Computed values

Q: What does HSE06 give for orthorhombic Ca2PtO4 [Pbam]?
A: The theoretical band gap is 2.81 eV.

Task: estimate the r2SCAN result for K2Mg2Zn15 [R-3m].
Answer: shear modulus 30 GPa and Young's modulus 77 GPa

Task: estimate the an optimally tuned hybrid result for orthorhombic BC2P [Pna21].
Answer: theoretical band gap 2.93 eV

Q: What does r²SCAN+U give for a (30-2)-oriented monoclinic LaCuO3 surface [P21/c]?
A: The surface energy is 0.75 J/m².

Q: What does r2SCAN give for tetragonal Ru4OsGa5Al5 [I4]?
A: The net moment is 0.00 μB per atom.

Q: What does DD-RSH-CAM with spin-orbit coupling give for orthorhombic tantalum dioxybromide [Cmcm]?
A: The theoretical excess of the least direct gap over the band gap by DD-RSH-CAM is 0.02 eV.

Task: estimate the r²SCAN+rVV10 result for a (001)-oriented orthorhombic Pa3C surface [Immm].
Answer: work function 2.81 eV

Q: What does r²SCAN+rVV10 give for monoclinic Ti3Ru3AsP2 [Cm]?
A: The volume is 13.9 Å³ per atom.

Task: estimate the r2SCAN result for GdTa3O6 [P6322].
Answer: energy of formation -2.94 eV per atom

Q: What does r2SCAN give for orthorhombic Sm2GeO5 [Pnma]?
A: The density is 6.76 g/cm³ and the energy above competing phases is 15 meV/atom.

Q: What does r²SCAN+rVV10 give for a (0001)-oriented trigonal Na2Ca2N surface [P-3m1]?
A: The work function is 3.62 eV.

Task: estimate the r2SCAN result for Ti3MnB8 [P6/mmm].
Answer: energy of formation -0.92 eV per atom

Q: What does r2SCAN give for triclinic Zn4GeAs4 [P1]?
A: The volume is 21.3 Å³ per atom.

Q: What does r²SCAN+U give for monoclinic MnTi2O5 [Cc]?
A: The density is 4.37 g/cm³ and the energy above competing phases is 32 meV/atom.

Q: What does r2SCAN give for a (110)-oriented tetragonal Hf2TcB2 surface [P4/mbm]?
A: The surface energy is 3.43 J/m².

Q: What does Meep, on r²SCAN+D4 with the gap of HSE06 give for trigonal Li4Ag2PoTe2 [P-3m1]?
A: The wire-grid extinction ratio at 248 nm is 55.5 dB and the wire-grid transmittance at 248 nm is 40 %.

Task: estimate the r²SCAN, without spin-orbit coupling result for monoclinic BiSbS3 [C2/m].
Answer: mean electron mass 0.38 electron masses

Task: estimate the r²SCAN+rVV10 result for rhombohedral GaIrSe3 [R3m].
Answer: energy of formation -0.50 eV per atom

Q: What does HSE06 give for rhombohedral CaSn3Te4 [R3m]?
A: The theoretical least direct gap is 0.42 eV.

Task: estimate the r2SCAN result for a (001)-oriented triclinic Ag2InGaTe2Se2 surface [P1].
Answer: surface energy 0.31 J/m²

Q: What does r2SCAN give for Sc3Rh4Al [P4/mmm]?
A: The shear modulus is 72 GPa and the Young's modulus is 189 GPa.

Task: estimate the r2SCAN result for cubic ErHg [Pm-3m].
Answer: resistivity at 300 K of a square wire 8 nm wide in r2SCAN 39.6 μΩ cm

Q: What does r2SCAN give for orthorhombic CaLa(O2)2F [Pnma]?
A: The volume is 13.2 Å³ per atom.

Experimentally, Ga0.25Al0.75As (alloy, F-43m) has a band gap of 2.0 eV (300 K, indirect, Schottky barrier photoresponse).
Task: estimate the HSE06 result for orthorhombic GaAl3As4 [Pmn21].
Answer: theoretical band gap 2.02 eV